DFT (r2SCAN) gives AlTaTi₂C₂(101̄0) surface in #194 a work function of 3.9 eV.

DFT (r2SCAN) gives Fe₉Lu₂Er(0001) surface in #166 a work function of 3.1 eV.

DFT (r2SCAN) gives Ni₃B(0 3 1) surface in #62 (without spin polarization) a work function of 5.1 eV.

DFT (r2SCAN) gives the (100) surface of BiPtSe in P213 a work function of 4.5 eV.

r2SCAN+rVV10 predicts that the (021) surface of ScNiZn in Cmcm (no spin) has a work function of 3.3 eV.

DFT (r2SCAN) gives Mn₂WB₄(1 1 4) surface in #71 a work function of 4.4 eV.

r2SCAN+rVV10 gives Bi₃AsTe₂(0 0 1) surface in #15 a work function of 4.1 eV.

DFT (r2SCAN) predicts that the (0001) surface of Ba3Ga5 in P63/mmc has a work function of 2.1 eV.

DFT (r2SCAN) gives the (112) surface of PdAg3 in I4/mmm a work function of 4.5 eV.

DFT (r2SCAN) gives the (20-21) surface of YPt5 in P6/mmm a work function of 4.6 eV.

DFT (r2SCAN) predicts that NiCaGe₂(1 1 1) surface in #63 (without spin polarization) has a work function of 4.1 eV.

DFT (r2SCAN) gives the (211) surface of Cu8Ag in I4/mmm a work function of 4.5 eV.